AMSET (on r2SCAN's bands) run on wurtzite ZnS (P6_3mc) finished: μn (photodiode) = 293.0 cm²/Vs, hole drift mobility in the photodiode = 22.5 cm²/Vs
AMSET (on HSE06's bands) run on monoclinic Cu2CeTl2S4 (C2/m), wavelength: 850, thickness: 1500, diameter: 30, bias: 3, gap: HSE06, bands: hse06 finished: μn (photodiode) = 0.4 cm²/Vs, hole drift mobility in the photodiode = 3.4 cm²/Vs